First-principles data

Compound; Space group; Case; Functional; Result
Mg2PtSi; P63/mmc; -; r2SCAN; enthalpy of formation -0.66 eV atom⁻¹
monoclinic Al7Co2Mn2; C2/m; -; r2SCAN; enthalpy of formation -0.30 eV atom⁻¹
InS; Pnnm; -; HSE06 with spin-orbit coupling where it matters, at 300 K; HSE06 hole DOS mass 1.37 m_e
orthorhombic PdZrSb; Pnma; elements: metals; r2SCAN; E_form of the lowest-energy stoichiometric antisite pair 2.01 eV